compound; case; theory; smallest bonded Hf–O distance [Å]; longest Hf–O bond length [Å]; Hf–Br bond length to the adsorbate [Å]
hydroxyl-covered monoclinic HfO₂(1̄11) with OH densities of 2.3 nm⁻² (terminal) and 2.3 nm⁻² (bridging); "surface Hf atom (bonded to 6 O, and to Br of the adsorbate; 1.9 Å below the adsorbate-free surface's top heavy atom) beside intact adsorbed Br2, 0.76 nm⁻² coverage"; r²SCAN+rVV10; 2.01; 2.25; 3.20